First-principles data

With hybrid DFT (HSE06), we obtain for the (11-20) facet of RbLi2SbBr6 (R-3) (10.3 Å thin film) a calculated Eg (direct) of 3.493 eV.
Calculations on a Ti atom occupying a Mn lattice site in intermetallic MnFeCo2Ni4 (C2/m) (1-in-4 replacement) with DFT (PBEsol) yield a length of lattice vector a of 8.568 Å, a b lattice parameter of 4.940 Å, a lattice parameter c of 4.967 Å, an avg. dopant–NN distance (12 neighbors) of 2.491 Å and a relative change in volume per atom of 0.764 %.